rhombohedral Nb4Zr12C15F [R3m, #160], spin-unpolarized / r²SCAN / density 6.81 g/cm³ / cohesive energy 7.54 eV/atom / states at Fermi level 0.155 per eV per atom
tetragonal ThSiTe [I4/mmm, #139] / r²SCAN / volume 27 Å³/atom
HfSnO4 [Cmmm] / HSE / computed band gap 4.2 eV
orthorhombic Zn2Au3La [Cmcm, #63] / r²SCAN / density 11.77 g/cm³ / energy above competing phases 33 meV/atom / cohesive energy 3.44 eV/atom / states at Fermi level 0.37 per eV per atom
monoclinic V3InO9 [C2/c, #15] / HSE / net magnetic moment 0.0 μB/atom
tetragonal Sn2Ni2NbSc [I-42d, #122], (100) face, spin-unpolarized / r²SCAN / surface energy 1.9 J/m2
rhombohedral MgCs4Br6 [R-3c, #167] / r2SCAN+rVV10 / volume 39 Å³/atom
TiFeSi [Pnma] / r²SCAN / mean energy of a set of vacancies 2.45 eV